Simulation summary

Calculations on an O atom (neighbours Ga at 1.85 Å (which has 4 O), Zn at 1.94 Å (4 O), Zn at 2.09 Å (4 O), Zn at 2.14 Å (2 O); 2.93 Å from the defect) at an O vacancy (charge 0; the missing O was bonded to 1 Ga and 2 Zn; nearest metals Zn at 1.3 Å, Ga at 1.8 Å, Zn at 2.8 Å, Ga at 3.0 Å and Zn at 3.1 Å) in amorphous gallium zinc oxide with an atomic Ga:Zn ratio of 2:1 with r2SCAN meta-GGA (remark: not checked against measurements; a learned potential made the glass; includes a lasting rearrangement of the glass; with the core hole its sign may differ) yield an initial-state chemical shift of the O 1s binding energy from its mean in the defect-free film of 0.36 eV and a ΔE_B(O 1s, initial state) with respect to the same site in the defect-free cell of 0.64 eV.

Calculations on an O atom (bonded to 1 Ga and 2 Zn; 3.09 Å from the defect) at an O vacancy (charge 0; the missing O was bonded to 1 In, 1 Ga and 1 Zn; nearest metals Zn at 1.7 Å, In at 2.0 Å, Ga at 2.6 Å, Zn at 3.2 Å and Ga at 3.6 Å) in amorphous InGaZnO_x (In/Ga/Zn molar ratio 1/3/2) with r2SCAN meta-GGA (remark: not checked against measurements; a learned potential made the glass; with the core hole its sign may differ) yield an initial-state chemical shift of the O 1s binding energy from its mean in the defect-free film of -0.42 eV and a ΔE_B(O 1s, initial state) with respect to the same site in the defect-free cell of -0.22 eV.